Simulation summary

PbS4Sb2 in R-3m by r2SCAN+rVV10 → heat of formation -0.42 eV per atom
GeRh3Sc2 in R-3m by r2SCAN+SOC → heat of formation -0.92 eV per atom
ScTa2 in Fd-3m by HSE06 → heat of formation 0.26 eV per atom
Mo2Te6Zr in P-31m by r2SCAN+rVV10 → heat of formation -0.39 eV per atom
Ag2Al3LiO6 in C2/m by MACE-MPA-0 (machine-learned potential) → heat of formation -2.25 eV per atom
SnGeHfO6 in P312 by optB88-vdW → heat of formation -2.41 eV per atom
Ag3GaMg4 in P4/mmm by PBEsol → heat of formation -0.22 eV per atom
Pd6YZn in P4/mmm by HSE06 (remark: doubtful: it includes the strain energy of another functional's geometry) → heat of formation -0.73 eV per atom
In5PAs4 in R3m by PBEsol → heat of formation -0.19 eV per atom
Mg2SiTe4 in I-42m by SevenNet-0 (machine-learned potential) (remark: doubtful: it relaxed to a cell whose proportions differ from the given one's by over 8%) → heat of formation -0.51 eV per atom
RbBe4As3 in P4/mmm by MACE-MPA-0+D3(BJ) (machine-learned potential) → heat of formation -0.21 eV per atom
AlAsS3Sc3 in Immm by r2SCAN → heat of formation -1.62 eV per atom
AgMoRu in I4mm by PBEsol → heat of formation 0.33 eV per atom
As2CuGa3Te2 in P-4m2 by WC (remark: doubtful: it includes the strain energy of another functional's geometry) → heat of formation -0.23 eV per atom
rosiaite-type manganese antimonate by r2SCAN → heat of formation -1.65 eV per atom
AsCd3HgP3Sb4 in Cm by PBEsol → heat of formation 0.12 eV per atom
Hf3O8Sr2 in C2/m by LDA (remark: doubtful: it includes the strain energy of another functional's geometry) → heat of formation -3.76 eV per atom
LiMgPdSn-type CoFeSiV by PBEsol → heat of formation -0.54 eV per atom
CaInPt2Ti in I-4m2 by r2SCAN → heat of formation -0.82 eV per atom
Ag2GeHgS2Te2 in Fmm2 by LDA (remark: doubtful: it includes the strain energy of another functional's geometry) → heat of formation -0.12 eV per atom
Ag3F7Hf in Cm by r2SCAN → heat of formation -2.50 eV per atom
Cs2PuBr3Cl3 in P1 by r2SCAN (remark: doubtful: it includes the strain energy of another functional's geometry) → heat of formation -2.15 eV per atom
K2GaInO4 in P2/m by MACE-MPA-0 (machine-learned potential) → heat of formation -1.74 eV per atom
Rb2NaInBr4 in P2/m by PET-OMat-S (machine-learned potential) → heat of formation -1.53 eV per atom
Cl2Hg3Te2 in I213 by MS1 → heat of formation -0.46 eV per atom
AlGaTe3 in Cmc21 by HSE06+D3(BJ) → heat of formation -0.43 eV per atom
LuVN2 in P63/mmc by r2SCAN → heat of formation -1.51 eV per atom
In4Al2NSbAs4 in Pm by HSE06 → heat of formation -0.21 eV per atom
Au7Pd in Fm-3m by MS-PBEl → heat of formation -0.05 eV per atom
CsLaTe2 in R3m by r2SCAN → heat of formation -1.76 eV per atom
Al6Ga2Ni in P-62m by r2SCAN+rVV10 (remark: doubtful: it includes the strain energy of another functional's geometry) → heat of formation -0.16 eV per atom
AlInSi2Sr2Zn4 in C2 by AM05 → heat of formation -0.29 eV per atom